| compound | system | method | remark | ²H QCC (C_Q) [MHz] | electric-field-gradient (EFG) asymmetry η |
|---|---|---|---|---|---|
| non-crystalline InGaZnO4 | H atom (neighbours Zn at 1.66 Å (which has 3 O), Zn at 1.69 Å (3 O); nearest O at 2.62 and 2.89 Å) at interstitial H (charge -1; as H on metal; nearest metals Zn at 1.7 Å, Zn at 1.7 Å, Ga at 2.8 Å, Zn at 3.4 Å and Ga at 3.5 Å) | LAK on r²SCAN geometries | such values missed their lab check, which had only other elements; a learned potential made the glass; usually not the lowest form at this charge; includes a lasting rearrangement of the glass | 0.064 | 0.45 |